Simulation summary

When the (100) InAlPAs surface (space group No. 31) (d_slab = 6.1 Å) is calculated with r2SCAN, the computed electronic band gap is 0.97 eV.
When the (100) surface of Ba-Au compound BaAu (space group No. 62) (d_slab = 8.3 Å) is calculated with rMS-RPBEl, the computed electronic band gap is 0.00 eV.
We ran LDA on LiScZrCoCu2Al3 (space group No. 6) and found that its computed electronic band gap is 0.00 eV.
When Sc5SiSe4 (space group I4/m) is calculated with HSE12s, the computed electronic band gap is 0.00 eV.
We ran HLE17 on the (110) surface of Hf-Zr-Ru-Rh compound HfZrRuRh (space group No. 216) (d_slab = 6.9 Å) and found that its computed electronic band gap is 0.00 eV.
When the (10-11) surface of Mg4Pt2Ag (space group R-3m) (11.5 Å film) is calculated with r2SCAN+SOC, the computed electronic band gap is 0.00 eV.
We ran GW (G0W0@r2SCAN) on SbPS (space group No. 1) and found that its computed electronic band gap is 1.82 eV.
We ran HSE06 on the (10-10) surface of titanium zinc nitride (Ti2ZnN) (space group No. 194) (d_slab = 12.9 Å) and found that its computed electronic band gap is 0.00 eV.